DFT results

compound & symmetry & functional & energy offset between the first and second valence bands [eV] \\
\hline
monoclinic RbLiPbO2 & C2/m & r2SCAN+rVV10 & 0.37 \\
Ba3Ir(CN)3 & P63/m & r2SCAN & 0.00 \\
TlVO2F2 & P21/m & r2SCAN & 0.00 \\
orthorhombic Ca2Si & Pnma & r2SCAN & 0.30 \\
tetragonal Cs2CeS2Cl2 & I4/mmm & r2SCAN+rVV10 & 1.24 \\
rhombohedral Li2SnBr6 & R-3 & r2SCAN+rVV10 & 0.00 \\
triclinic Pr2MoB2O9 & P-1 & r2SCAN & 0.04 \\
rhombohedral CdAt2 & R-3m & r2SCAN+rVV10 & 0.00 \\
trigonal GeAsTe3 & P-31m & r2SCAN+rVV10 & 0.56 \\
cubic ZnCo2S4 & Fd-3m & r2SCAN & 0.00 \\
margarosanite (Ca2PbSi3O9) & - & r2SCAN & 0.00 \\
tetragonal FrBr2 & I4/mmm & r2SCAN+rVV10 & 0.14 \\
trigonal KNaHfCl6 & P-31c & r2SCAN+rVV10 & 0.00 \\
triclinic C16H18CdN12O2S2 & P-1 & r2SCAN+rVV10 & 0.02 \\
Rb2Y2SeS3 & P3m1 & r2SCAN+rVV10 & 0.00 \\
tetragonal TbHoO2Br2 & P4mm & r2SCAN+rVV10 & 0.04 \\
monoclinic palladium(II) selenate & C2/c & r2SCAN & 0.04 \\
orthorhombic anhydrous zinc sulfate & Cmcm & r2SCAN & 0.00 \\
monoclinic Sr2LuSbO6 & C2/m & r2SCAN & 0.07 \\
trigonal TlCaTmBr6 & P-31c & r2SCAN+rVV10 & 0.40 \\
Zn2Sn2SbP3 & C2 & r2SCAN+rVV10 & 0.04 \\
tetragonal PbHg4F10 & I4/m & r2SCAN & 0.95 \\
Na8Sb2Po & Immm & r2SCAN+rVV10 & 0.13 \\
monoclinic CN3SO2F3 & P2_1/c & r2SCAN+rVV10 & 0.00 \\